Simulation summary

[GLLB-SC] AlNbO6Pb2 (#123), +1.5% biaxial strain in the (001) plane, other dimensions held: computed electronic band gap = 2.05 eV